Computed values

When a neutral Co vacancy in CoAl3 (space group Cmcm) (24-atom cell) is calculated with MS1, the DOS near EF (about ±0.4 eV) is 0.311 states/eV per atom. When Ge substituting for Si in Nb3Si2 (space group P4/mbm) (1 in 12) is calculated with r²SCAN+D3(BJ)-ATM, the DOS near EF (about ±0.4 eV) is 0.537 states/eV per atom. When a neutral barium monovacancy in BaMgZn2Ga2 (space group No. 164) (24-atom cell) is calculated with GGA-PBEsol, the DOS near EF (about ±0.4 eV) is 0.423 states/eV per atom. We ran SG4 on bismuth on the arsenic site (site 1 of 2) in Ca8As5Se (space group No. 82) (1 in 10) and found that its DOS near EF (about ±0.4 eV) is 0.407 states/eV per atom. When Ta2TiFe3As3 (space group No. 38) is calculated with r²SCAN (remark: doubtful: it relaxed to a cell whose proportions differ from the given one's by over 8%), the DOS near EF (about ±0.4 eV) is 0.567 states/eV per atom, the degree of spin polarisation around EF is 27.74 %, the maximum atom-resolved spin moment is 2.075 μB and the ΔH_mix relative to TiFeAs (P-62m) and TaFeAs (P-62m) is -34.85 meV/atom. We ran AM05 on CaNbPd6 (space group No. 123) (remark: doubtful) and found that its DOS near EF (about ±0.4 eV) is 0.506 states/eV per atom. We ran HSE on palladium on the tin site in zeta′-Au5Sn (1 in 4) (remark: doubtful) and found that its DOS near EF (about ±0.4 eV) is 0.307 states/eV per atom. When Heusler MnCo2Si is calculated with MS1, the DOS near EF (about ±0.4 eV) is 0.300 states/eV per atom, the degree of spin polarisation around EF is 99.06 % and the maximum atom-resolved spin moment is 3.037 μB. When it is measured, the ordered moment is 3.57 μB (Heusler, for Mn). When rhenium on the platinum site (next to 12 Pt) in Pt7Cu (space group No. 225) (1 in 28) is calculated with HSEsol, the DOS near EF (about ±0.4 eV) is 0.692 states/eV per atom. We ran r²SCAN+D3(BJ) on RhPt2ZnO6 (space group No. 65) and found that its DOS near EF (about ±0.4 eV) is 0.206 states/eV per atom, its degree of spin polarisation around EF is -54.01 % and its maximum atom-resolved spin moment is 0.313 μB. We ran GGA-PBEsol on a neutral ruthenium monovacancy (site 3 of 4) in Ta2WRu9 (space group No. 123) (48-atom cell) and found that its DOS near EF (about ±0.4 eV) is 1.039 states/eV per atom. We ran r²SCAN on zirconium on the titanium site (site 1 of 2) in titanium trialuminide (TiAl3) (space group No. 139) (12.5% Zr) and found that its DOS near EF (about ±0.4 eV) is 0.351 states/eV per atom. When LaPd2Al3 (space group No. 191) is calculated with WC, the DOS near EF (about ±0.4 eV) is 0.493 states/eV per atom. When Y2Sc2O (space group No. 123) is calculated with HSE, the DOS near EF (about ±0.4 eV) is 0.779 states/eV per atom. We ran HSE on a neutral nickel monovacancy in RuPtNiAl3 (space group No. 99) (24-atom cell) and found that its DOS near EF (about ±0.4 eV) is 0.232 states/eV per atom. We ran HSE on the neutral hydrogen interstitial in RhPd3Te6 (space group No. 146) (30-atom cell) and found that its DOS near EF (about ±0.4 eV) is 0.426 states/eV per atom. We ran HSE on neutral antimony on the ruthenium site in half-Heusler HfRuSb (24-atom cell) and found that its DOS near EF (about ±0.4 eV) is 0.362 states/eV per atom. When ZrAg5 (space group No. 123) is calculated with r²SCAN, the DOS near EF (about ±0.4 eV) is 0.477 states/eV per atom. When Ta substituting for Ti in Ti2Rh6B (space group Fm-3m) (1 in 8) is calculated with HSE, the DOS near EF (about ±0.4 eV) is 0.411 states/eV per atom. We ran HISS on zinc on the platinum site in RuRh2Pt (space group No. 139) (12.5% Zn) and found that its DOS near EF (about ±0.4 eV) is 0.700 states/eV per atom. When a neutral sulfur monovacancy (site 4 of 10) in Hf3ZrTaS10 (space group No. 156) (45-atom cell) is calculated with r²SCAN+D3(BJ), the DOS near EF (about ±0.4 eV) is 0.187 states/eV per atom. When Ti3Nb2CN4 (space group No. 12) is calculated with LDA, the DOS near EF (about ±0.4 eV) is 0.410 states/eV per atom. We ran HSE on hafnium on the yttrium site (13-fold site) in Y6Co2Zn (space group No. 71) (1 in 24) and found that its DOS near EF (about ±0.4 eV) is 0.722 states/eV per atom. When Pt4Ag5 (space group No. 139) is calculated with r²SCAN, the DOS near EF (about ±0.4 eV) is 0.617 states/eV per atom. When Si5Ge2CSn2 (space group No. 8) is calculated with rSCAN, the DOS near EF (about ±0.4 eV) is 0.050 states/eV per atom. We ran HSE on lithium on the silver site (site 3 of 5) in PdAg5Sn2 (space group No. 156) (20% Li) and found that its DOS near EF (about ±0.4 eV) is 0.281 states/eV per atom. When tungsten on the zirconium site in Zr2InN (space group No. 194) (1 in 16) is calculated with GGA-PBEsol, the DOS near EF (about ±0.4 eV) is 0.419 states/eV per atom. When Mg2VIn3S8 (space group No. 166) is calculated with GGA-PBEsol, the DOS near EF (about ±0.4 eV) is 0.267 states/eV per atom, the degree of spin polarisation around EF is 99.56 % and the maximum atom-resolved spin moment is 1.720 μB. When Sc2Pd2Sn (space group No. 166) is calculated with r²SCAN+D3(BJ)-ATM, the DOS near EF (about ±0.4 eV) is 0.299 states/eV per atom. We ran r²SCAN on scandium on the yttrium site (6-fold site) in Y7RuI12 (space group No. 148) (1 in 14) and found that its DOS near EF (about ±0.4 eV) is 0.377 states/eV per atom, its degree of spin polarisation around EF is -22.89 %, its total spin moment per cell is 3.991 μB and its maximum atom-resolved spin moment is 0.679 μB. We ran r²SCAN on neutral boron on the iridium site in HfIr3B4 (space group No. 176) (32-atom cell) and found that its DOS near EF (about ±0.4 eV) is 0.218 states/eV per atom. We ran LDA on the neutral carbon interstitial in Ni7Si (space group No. 225) (32-atom cell) and found that its DOS near EF (about ±0.4 eV) is 1.303 states/eV per atom, its degree of spin polarisation around EF is -17.81 % and its maximum atom-resolved spin moment is 0.374 μB.